{"compound": "subsurface interstitial N under the stepped Rh(211) surface", "system": "1.4 N atoms/nm², most stable site up to 2.15 Å deep", "method": "r2SCAN+rVV10 on rescaled rev-vdW-DF2 geometries", "remark": "the same calculation in rev-vdW-DF2 missed its lab check on pure metals; the slab may have a lower magnetic state", "energy change on absorbing one nitrogen atom from NH₃ gas, leaving 3/2 H₂ in the gas phase (negative if energy is released) [eV]": 1.49, "ΔE relative to on-surface N [eV]": 1.36}
{"compound": "atomic carbon occupying a subsurface interstice of silicon/titanium-terminated Ti₅Si₃(0001)", "system": "2.1 carbon atoms per nm², in the most stable of the sites lying 2.15 to 4.3 Å under the surface", "method": "r2SCAN+rVV10 on rescaled rev-vdW-DF2 geometries", "remark": "the same calculation in rev-vdW-DF2 missed its lab check on pure metals; the slab may have a lower magnetic state", "ΔE_abs of C vs. gas-phase CH₄ − 2 H₂ (negative = exothermic) [eV]": -1.11, "ΔE relative to on-surface C [eV]": -2.12}